Relaxed structures from a DFT study of interstitial B at the 30° Shockley partial in Ge (Fd-3m)

They can include metastable forms and reference structures, such as a clean host or a free molecule. Learned potentials proposed many of the starting structures, and made any amorphous part.

The defect in the dipole's cell (BGe576, charge +1), relaxed in r2SCAN:
577
Lattice="21.4749 -19.7064 0.976 20.3655 19.7064 -0.8394 0 0 16.0607" pbc="T T T"
Ge 12.519 9.423 -0.333
Ge 28.772 10.259 -0.283
Ge 17.231 6.146 -0.162
Ge 26.506 6.949 -0.18
Ge 26.48 9.404 -0.194
Ge 14.859 10.234 -0.213
Ge 14.887 12.704 -0.187
Ge 17.284 3.689 -0.096
Ge 24.283 3.697 -0.069
Ge 24.196 6.148 -0.138
Ge 19.552 6.961 -0.135
Ge 19.532 9.419 -0.149
Ge 21.851 10.236 -0.147
Ge 21.857 12.694 -0.115
Ge 17.226 13.518 -0.123
Ge 24.171 13.516 -0.145
Ge 24.207 15.973 -0.076
Ge 21.972 2.87 -0.044
Ge 17.286 15.979 -0.043
Ge 19.625 16.811 -0.021
Ge 19.752 -0.411 0.088
Ge 15.201 0.407 0.071
Ge 22.054 0.415 0.062
Ge 26.862 -2.868 0.231
Ge 12.936 -0.427 0.151
Ge 12.968 -2.897 0.284
Ge 31.712 -3.596 0.412
Ge 10.746 -6.298 0.458
Ge 31.666 -6.098 0.533
Ge 10.739 -3.892 0.457
Ge 8.409 -7.017 0.581
Ge 6.142 -2.892 0.7
Ge 34.067 -2.829 0.883
Ge 6.202 -0.406 0.876
Ge 3.945 0.43 0.975
Ge 41.294 -0.423 1.11
Ge 39.011 0.422 1.171
Ge 4.229 2.888 1.202
Ge 34.278 -0.382 1.342
Ge 6.6 3.687 1.282
Ge 6.646 6.155 1.368
Ge 34.513 3.779 1.513
Ge 34.574 6.215 1.54
Ge 8.997 6.936 1.58
Ge 11.349 10.268 1.646
Ge 13.716 6.137 1.748
Ge 29.955 7.024 1.673
Ge 29.943 9.46 1.692
Ge 9.6 -0.649 1.791
Ge 11.437 2.812 1.752
Ge 32.183 3.046 1.764
Ge 13.758 3.672 1.831
Ge 27.68 6.139 1.82
Ge 16.045 6.959 1.828
Ge 16.035 9.423 1.809
Ge 25.317 10.232 1.815
Ge 25.315 12.681 1.842
Ge 18.464 2.866 1.935
Ge 25.485 2.91 1.947
Ge 20.776 3.686 1.939
Ge 20.719 6.142 1.882
Ge 23.032 6.958 1.871
Ge 23.007 9.413 1.857
Ge 18.364 10.238 1.855
Ge 18.38 12.7 1.888
Ge 20.705 13.52 1.903
Ge 30.097 -0.305 1.974
Ge 25.558 0.451 1.969
Ge 20.755 15.978 1.979
Ge 23.077 16.809 1.957
Ge 16.288 -0.417 2.132
Ge 23.258 -0.407 2.067
Ge 11.75 0.385 2.132
Ge 18.587 0.413 2.09
Ge 27.819 3.681 2.054
Ge 18.755 -16.812 2.192
Ge 21.079 -15.984 2.171
Ge 21.131 -13.526 2.246
Ge 21.046 -3.689 2.199
Ge 16.418 -2.872 2.222
Ge 23.352 -2.863 2.186
Ge 16.518 -12.684 2.305
Ge 23.459 -12.712 2.263
Ge 23.471 -10.251 2.294
Ge 16.517 -10.234 2.331
Ge 18.829 -9.418 2.29
Ge 25.802 -9.444 2.343
Ge 18.806 -6.964 2.277
Ge 25.781 -6.981 2.317
Ge 14.17 -6.161 2.344
Ge 21.119 -6.146 2.263
Ge 14.126 -3.707 2.289
Ge 28.047 -3.726 2.265
Ge 30.414 -2.853 2.349
Ge 32.268 0.673 2.348
Ge 28.118 -6.188 2.396
Ge 9.581 -3.006 2.431
Ge 30.496 -10.283 2.51
Ge 11.894 -9.454 2.453
Ge 11.88 -7.016 2.478
Ge 32.85 -6.948 2.579
Ge 7.256 -6.212 2.609
Ge 7.277 -3.774 2.653
Ge 35.2 -6.167 2.787
Ge 7.578 0.377 2.8
Ge 35.251 -3.7 2.876
Ge 37.616 -2.892 2.95
Ge 2.83 -0.424 2.977
Ge 0.545 0.419 3.038
Ge 37.897 -0.433 3.172
Ge 35.643 0.411 3.271
Ge 7.8 2.824 3.271
Ge 35.682 2.898 3.446
Ge 10.178 6.079 3.624
Ge 33.399 6.99 3.564
Ge 10.173 3.583 3.685
Ge 30.835 3.832 3.703
Ge 31.061 6.249 3.686
Ge 12.514 6.936 3.727
Ge 12.52 9.421 3.682
Ge 28.789 10.245 3.731
B 28.845 3.093 3.833
Ge 26.513 6.983 3.816
Ge 26.478 9.43 3.812
Ge 14.857 10.239 3.805
Ge 14.881 12.711 3.835
Ge 28.885 0.965 3.916
Ge 14.954 2.857 3.883
Ge 17.277 3.682 3.922
Ge 24.255 3.684 3.927
Ge 17.223 6.142 3.854
Ge 24.21 6.143 3.872
Ge 19.545 6.958 3.88
Ge 19.53 9.418 3.865
Ge 21.849 10.238 3.867
Ge 21.863 12.696 3.898
Ge 17.219 13.52 3.901
Ge 24.181 13.517 3.868
Ge 24.227 15.976 3.933
Ge 21.952 2.872 3.957
Ge 17.272 15.981 3.985
Ge 19.609 16.811 4.002
Ge 19.793 -0.412 4.086
Ge 26.636 -0.322 4.072
Ge 15.076 0.405 4.12
Ge 22.09 0.419 4.065
Ge 22.212 -16.815 4.171
Ge 17.623 -15.975 4.224
Ge 24.555 -15.987 4.195
Ge 17.586 -3.697 4.23
Ge 24.458 -3.712 4.237
Ge 19.887 -2.868 4.201
Ge 12.768 -0.452 4.23
Ge 17.664 -13.518 4.291
Ge 24.615 -13.526 4.274
Ge 19.981 -12.701 4.264
Ge 26.956 -12.719 4.341
Ge 19.985 -10.243 4.294
Ge 15.351 -9.43 4.347
Ge 22.306 -9.431 4.299
Ge 15.336 -6.977 4.339
Ge 22.279 -6.972 4.283
Ge 17.642 -6.152 4.285
Ge 24.607 -6.169 4.313
Ge 12.97 -2.899 4.306
Ge 26.794 -2.911 4.269
Ge 29.094 -1.547 4.262
Ge 13.049 -10.279 4.429
Ge 26.982 -10.248 4.366
Ge 29.336 -6.961 4.437
Ge 29.325 -9.444 4.489
Ge 10.699 -6.167 4.482
Ge 10.682 -3.705 4.489
Ge 31.714 -3.609 4.503
Ge 8.407 -7.015 4.599
Ge 31.674 -6.11 4.553
Ge 6.185 -2.922 4.706
Ge 6.399 -0.455 4.822
Ge 34.099 -2.854 4.888
Ge 4.097 0.409 4.94
Ge 32.36 0.687 4.895
Ge 41.226 -0.423 5.172
Ge 38.94 0.42 5.246
Ge 4.251 2.878 5.206
Ge 34.469 -0.42 5.259
Ge 6.614 3.677 5.277
Ge 6.655 6.147 5.373
Ge 34.537 3.79 5.456
Ge 34.583 6.223 5.544
Ge 32.217 3.041 5.554
Ge 27.822 3.669 5.632
Ge 9.002 6.933 5.59
Ge 29.952 7.028 5.725
Ge 29.943 9.462 5.735
Ge 11.35 10.261 5.661
Ge 11.405 2.794 5.783
Ge 13.705 6.125 5.768
Ge 27.679 6.131 5.793
Ge 16.037 6.951 5.845
Ge 16.033 9.416 5.822
Ge 25.315 10.229 5.832
Ge 18.468 2.867 5.949
Ge 25.49 2.903 5.91
Ge 13.74 3.653 5.852
Ge 20.722 6.143 5.893
Ge 23.034 6.957 5.875
Ge 23.006 9.411 5.869
Ge 18.363 10.232 5.87
Ge 18.385 12.694 5.9
Ge 25.309 12.677 5.865
Ge 20.71 13.518 5.914
Ge 20.778 3.687 5.952
Ge 20.764 15.977 5.986
Ge 23.088 16.81 5.962
Ge 16.326 -0.418 6.097
Ge 23.225 -0.409 6.103
Ge 30.387 -0.263 6.065
Ge 18.616 0.413 6.071
Ge 25.511 0.447 6.107
Ge 18.742 -16.812 6.215
Ge 21.071 -15.982 6.194
Ge 21.044 -3.69 6.229
Ge 16.423 -2.873 6.229
Ge 23.35 -2.864 6.246
Ge 21.128 -13.522 6.265
Ge 16.524 -12.679 6.312
Ge 23.456 -12.702 6.282
Ge 16.518 -10.231 6.344
Ge 23.476 -10.24 6.311
Ge 18.83 -9.417 6.307
Ge 18.804 -6.963 6.297
Ge 25.802 -6.959 6.342
Ge 21.117 -6.146 6.286
Ge 14.132 -3.711 6.31
Ge 11.575 0.359 6.255
Ge 11.894 -9.458 6.44
Ge 25.811 -9.428 6.361
Ge 11.885 -7.022 6.439
Ge 14.176 -6.164 6.351
Ge 28.147 -6.156 6.418
Ge 28.109 -3.676 6.356
Ge 30.496 -10.287 6.527
Ge 30.503 -2.812 6.493
Ge 32.848 -6.959 6.605
Ge 7.248 -6.218 6.63
Ge 9.548 -2.995 6.58
Ge 7.254 -3.782 6.702
Ge 35.191 -6.163 6.814
Ge 35.239 -3.693 6.918
Ge 2.898 -0.422 6.934
Ge 7.39 0.415 6.925
Ge 37.595 -2.882 6.98
Ge 0.612 0.419 7.008
Ge 37.744 -0.412 7.241
Ge 9.529 -0.643 7.256
Ge 7.763 2.847 7.306
Ge 35.443 0.456 7.364
Ge 35.618 2.926 7.456
Ge 10.169 6.083 7.645
Ge 33.426 7.018 7.578
Ge 10.155 3.589 7.708
Ge 31.152 3.702 7.691
Ge 31.134 6.169 7.686
Ge 12.508 6.935 7.745
Ge 12.52 9.418 7.699
Ge 28.772 10.258 7.745
Ge 28.847 2.94 7.786
Ge 26.509 6.941 7.813
Ge 26.481 9.398 7.817
Ge 14.86 10.232 7.819
Ge 14.888 12.702 7.846
Ge 14.969 2.856 7.895
Ge 17.284 3.689 7.935
Ge 24.285 3.693 7.918
Ge 17.23 6.147 7.867
Ge 24.197 6.145 7.885
Ge 19.552 6.961 7.894
Ge 19.531 9.419 7.881
Ge 21.85 10.235 7.882
Ge 21.857 12.694 7.915
Ge 17.227 13.517 7.909
Ge 24.171 13.516 7.886
Ge 29.039 0.5 8.007
Ge 21.972 2.868 7.96
Ge 17.288 15.978 7.991
Ge 24.206 15.973 7.954
Ge 19.626 16.811 8.011
Ge 19.749 -0.411 8.113
Ge 26.757 -0.414 8.066
Ge 15.2 0.407 8.101
Ge 22.049 0.413 8.091
Ge 22.228 -16.815 8.178
Ge 17.588 -15.979 8.236
Ge 24.567 -15.989 8.199
Ge 17.578 -3.69 8.249
Ge 19.878 -2.866 8.224
Ge 12.935 -0.427 8.181
Ge 17.652 -13.52 8.308
Ge 24.621 -13.528 8.282
Ge 19.973 -12.703 8.281
Ge 19.986 -10.243 8.31
Ge 22.308 -9.426 8.315
Ge 22.291 -6.967 8.299
Ge 24.615 -6.151 8.33
Ge 17.635 -6.146 8.303
Ge 24.557 -3.692 8.258
Ge 12.968 -2.898 8.314
Ge 26.879 -2.864 8.308
Ge 26.963 -12.726 8.351
Ge 26.984 -10.254 8.38
Ge 13.046 -10.241 8.445
Ge 15.357 -9.424 8.364
Ge 15.33 -6.974 8.357
Ge 29.324 -9.445 8.505
Ge 29.334 -6.961 8.467
Ge 10.746 -6.299 8.487
Ge 10.739 -3.893 8.486
Ge 8.409 -7.018 8.612
Ge 31.676 -6.127 8.581
Ge 31.722 -3.64 8.572
Ge 6.141 -2.892 8.731
Ge 34.073 -2.836 8.932
Ge 6.202 -0.407 8.907
Ge 3.945 0.429 9.006
Ge 41.293 -0.423 9.141
Ge 39.009 0.421 9.203
Ge 4.226 2.888 9.234
Ge 6.598 3.686 9.313
Ge 34.266 -0.383 9.383
Ge 6.646 6.153 9.399
Ge 34.555 3.775 9.524
Ge 34.578 6.214 9.567
Ge 8.997 6.934 9.611
Ge 32.252 3.007 9.748
Ge 29.959 7.017 9.695
Ge 29.943 9.455 9.721
Ge 11.352 10.255 9.681
Ge 9.6 -0.65 9.822
Ge 11.438 2.811 9.784
Ge 13.718 6.136 9.779
Ge 27.668 6.163 9.826
Ge 16.036 9.422 9.84
Ge 25.322 10.22 9.837
Ge 25.423 2.878 9.946
Ge 13.76 3.671 9.863
Ge 27.712 3.711 9.853
Ge 20.721 6.14 9.909
Ge 16.046 6.958 9.859
Ge 23.033 6.957 9.895
Ge 23.009 9.411 9.885
Ge 18.365 10.237 9.887
Ge 18.381 12.698 9.92
Ge 25.318 12.672 9.869
Ge 20.706 13.519 9.934
Ge 25.548 0.422 10.048
Ge 18.473 2.867 9.962
Ge 20.79 3.684 9.96
Ge 20.757 15.978 10.01
Ge 23.078 16.808 9.988
Ge 23.252 -0.415 10.088
Ge 30.099 -0.389 10.065
Ge 18.589 0.414 10.118
Ge 18.746 -16.811 10.215
Ge 21.073 -15.984 10.198
Ge 21.062 -3.689 10.236
Ge 23.374 -2.868 10.242
Ge 16.289 -0.415 10.162
Ge 11.75 0.385 10.162
Ge 21.131 -13.525 10.276
Ge 16.52 -12.683 10.334
Ge 23.459 -12.709 10.293
Ge 23.475 -10.247 10.325
Ge 18.832 -9.417 10.321
Ge 18.808 -6.963 10.307
Ge 21.121 -6.145 10.297
Ge 14.125 -3.707 10.32
Ge 16.416 -2.871 10.253
Ge 16.52 -10.233 10.36
Ge 25.805 -9.436 10.374
Ge 25.794 -6.972 10.354
Ge 14.17 -6.16 10.374
Ge 28.124 -6.153 10.437
Ge 28.088 -3.687 10.351
Ge 30.405 -2.82 10.444
Ge 32.247 0.651 10.387
Ge 30.495 -10.286 10.545
Ge 11.894 -9.454 10.484
Ge 11.88 -7.016 10.507
Ge 9.581 -3.007 10.461
Ge 32.856 -6.967 10.624
Ge 7.256 -6.214 10.639
Ge 7.276 -3.775 10.683
Ge 35.202 -6.17 10.821
Ge 7.577 0.376 10.831
Ge 35.26 -3.704 10.918
Ge 37.622 -2.894 10.986
Ge 2.829 -0.425 11.008
Ge 0.545 0.419 11.069
Ge 37.895 -0.434 11.205
Ge 35.64 0.406 11.304
Ge 7.799 2.824 11.302
Ge 35.692 2.892 11.477
Ge 33.426 7.018 11.595
Ge 10.173 3.582 11.716
Ge 31.095 3.894 11.72
Ge 10.178 6.078 11.655
Ge 31.089 6.301 11.718
Ge 12.522 9.416 11.717
Ge 12.515 6.933 11.76
Ge 26.507 6.973 11.845
Ge 26.481 9.423 11.841
Ge 14.858 10.237 11.836
Ge 28.79 10.241 11.76
Ge 14.961 2.857 11.915
Ge 28.866 2.906 11.886
Ge 17.226 6.141 11.884
Ge 24.203 6.145 11.902
Ge 19.549 6.956 11.91
Ge 19.533 9.415 11.895
Ge 21.853 10.235 11.897
Ge 14.882 12.708 11.868
Ge 21.865 12.694 11.928
Ge 17.221 13.518 11.932
Ge 24.185 13.509 11.897
Ge 28.901 0.436 12.034
Ge 21.957 2.868 11.986
Ge 17.288 3.681 11.953
Ge 24.258 3.69 11.955
Ge 17.279 15.979 12.017
Ge 24.229 15.97 11.963
Ge 19.613 16.81 12.034
Ge 19.794 -0.411 12.115
Ge 26.642 -0.411 12.103
Ge 22.09 0.414 12.091
Ge 22.206 -16.815 12.2
Ge 24.549 -15.987 12.224
Ge 19.89 -2.866 12.23
Ge 15.079 0.405 12.151
Ge 17.628 -15.975 12.255
Ge 17.665 -13.518 12.322
Ge 24.613 -13.526 12.304
Ge 19.981 -12.7 12.294
Ge 19.988 -10.242 12.325
Ge 22.308 -9.427 12.329
Ge 22.287 -6.969 12.313
Ge 24.609 -6.156 12.342
Ge 17.647 -6.146 12.315
Ge 17.589 -3.692 12.259
Ge 24.555 -3.698 12.27
Ge 12.969 -2.899 12.336
Ge 26.869 -2.86 12.307
Ge 12.77 -0.451 12.261
Ge 26.955 -12.718 12.371
Ge 26.982 -10.248 12.396
Ge 15.364 -9.417 12.377
Ge 15.341 -6.968 12.369
Ge 13.065 -10.258 12.459
Ge 29.324 -9.439 12.519
Ge 29.336 -6.955 12.469
Ge 10.699 -6.168 12.512
Ge 10.681 -3.705 12.519
Ge 31.694 -3.601 12.511
Ge 8.407 -7.018 12.628
Ge 31.672 -6.097 12.576
Ge 6.185 -2.922 12.736
Ge 34.083 -2.852 12.912
Ge 6.399 -0.456 12.852
Ge 4.097 0.41 12.97
Ge 32.319 0.648 12.952
Ge 41.227 -0.423 13.202
Ge 4.249 2.879 13.235
Ge 34.451 -0.419 13.285
Ge 38.942 0.419 13.276
Ge 6.612 3.678 13.306
Ge 6.655 6.149 13.402
Ge 34.579 3.784 13.506
Ge 32.285 2.999 13.627
Ge 34.586 6.221 13.578
Ge 9.002 6.934 13.62
Ge 11.348 10.267 13.691
Ge 11.407 2.794 13.812
Ge 13.707 6.124 13.8
Ge 29.954 7.023 13.767
Ge 29.942 9.459 13.766
Ge 13.743 3.653 13.882
Ge 27.704 3.72 13.913
Ge 20.724 6.141 13.925
Ge 27.66 6.17 13.853
Ge 16.039 6.949 13.875
Ge 23.035 6.958 13.91
Ge 16.034 9.415 13.853
Ge 23.007 9.411 13.901
Ge 18.365 10.231 13.9
Ge 25.32 10.219 13.867
Ge 18.386 12.692 13.931
Ge 25.312 12.671 13.897
Ge 20.712 13.517 13.945
Ge 30.274 -0.352 13.955
Ge 18.479 2.868 13.983
Ge 25.418 2.879 13.976
Ge 20.794 3.685 13.99
Ge 20.766 15.976 14.017
Ge 23.09 16.809 13.992
Ge 16.329 -0.417 14.129
Ge 23.219 -0.416 14.133
Ge 18.621 0.414 14.103
Ge 25.504 0.421 14.095
Ge 21.067 -15.982 14.228
Ge 23.362 -2.87 14.249
Ge 18.738 -16.812 14.252
Ge 21.126 -13.524 14.296
Ge 16.526 -12.679 14.344
Ge 23.454 -12.703 14.312
Ge 23.475 -10.242 14.341
Ge 18.832 -9.416 14.337
Ge 18.804 -6.963 14.326
Ge 21.116 -6.147 14.312
Ge 14.131 -3.71 14.339
Ge 21.054 -3.691 14.25
Ge 28.101 -3.669 14.344
Ge 16.422 -2.872 14.257
Ge 11.575 0.359 14.285
Ge 16.521 -10.23 14.375
Ge 25.808 -9.43 14.39
Ge 25.801 -6.964 14.364
Ge 14.176 -6.163 14.382
Ge 28.134 -6.14 14.439
Ge 30.428 -2.79 14.418
Ge 11.895 -9.458 14.471
Ge 11.884 -7.022 14.47
Ge 30.496 -10.286 14.554
Ge 32.843 -6.952 14.625
Ge 9.548 -2.995 14.611
Ge 7.249 -6.219 14.66
Ge 7.254 -3.783 14.732
Ge 35.189 -6.161 14.843
Ge 35.238 -3.69 14.934
Ge 37.595 -2.882 15.006
Ge 2.899 -0.423 14.963
Ge 0.613 0.419 15.038
Ge 7.391 0.415 14.955
Ge 9.529 -0.643 15.285
Ge 37.745 -0.412 15.269
Ge 7.763 2.848 15.334
Ge 35.445 0.458 15.381
Ge 35.624 2.926 15.517
Ge 33.425 7.017 15.609
Ge 10.155 3.59 15.737
Ge 31.148 3.701 15.719
Ge 10.169 6.084 15.674
Ge 31.133 6.168 15.729
Ge 12.508 6.939 15.775
Ge 29.032 0.504 15.936
Ge 14.969 2.855 15.926
Ge 28.848 2.95 15.963
Ge 26.757 -0.415 16.063
Ge 22.229 -16.815 16.209
Ge 24.569 -15.989 16.229
Ge 19.878 -2.866 16.242
Ge 17.592 -15.979 16.283
Ge 17.652 -13.52 16.341
Ge 24.622 -13.527 16.312
Ge 19.972 -12.703 16.312
Ge 19.985 -10.244 16.341
Ge 22.307 -9.428 16.345
Ge 22.288 -6.969 16.326
Ge 17.635 -6.146 16.332
Ge 17.577 -3.69 16.275
Ge 24.544 -3.695 16.272
Ge 26.964 -12.725 16.381
Ge 26.984 -10.252 16.408
Ge 15.357 -9.425 16.394
Ge 15.33 -6.974 16.388
Ge 24.611 -6.154 16.351
Ge 13.046 -10.242 16.475
Ge 29.325 -9.443 16.531
Ge 29.331 -6.958 16.475
